First-principles data

r²SCAN+rVV10 gives Na5BiSe4 [Immm] an electron effective mass m* of 0.33 mₑ.

r²SCAN+rVV10 gives C19H13N5O2 [Cc] an electron effective mass m* of 33.00 mₑ.

r²SCAN+rVV10 predicts that Ca2InAlSe5 [Cmc2_1] has an electron effective mass m* of 0.66 mₑ.

r²SCAN gives Na3Y2AcS6 [C2/m] an electron effective mass m* of 0.62 mₑ.